First-principles data

Within phonons alone in r2SCAN, at 300 K, Zr5Pb3Si (space group P6_3/mcm, #193) is found to have a mean free path of conduction electrons at 300 K with the r2SCAN meta-GGA of 3.9 nm.
SmZnGe (space group P63/mmc) was studied in phonons alone in r2SCAN, at 300 K, where its mean free path of conduction electrons at 300 K with the r2SCAN meta-GGA equals 9.6 nm.
Sr6CuAg (space group P-31c, #163) was studied in phonons alone in r2SCAN, at 300 K, where its mean free path of conduction electrons at 300 K with the r2SCAN meta-GGA equals 8.2 nm.
Zr3ON (space group R-3, #148) was studied in phonons alone in r2SCAN, at 300 K, where its mean free path of conduction electrons at 300 K with the r2SCAN meta-GGA equals 2.5 nm.